At the LDA level, MoReS2Se2 (R3m, no. 160) shows a DOS within ~0.2 eV of EF of 0.659 states/eV per atom.